Calculated properties

## La2Al2GeS8 in Cmc21
r2SCAN results
static dielectric constant: 14

## MgSn2F6 in P21/c
r2SCAN results
static dielectric constant: 6

## cubic ZrO2 in Fm-3m
r2SCAN results
static dielectric constant: 40
lab value: static permittivity = 27.2 (cubic)

## Sm2MnTiO6 in P21/c
r²SCAN+U and HSE06 results
static dielectric constant: 27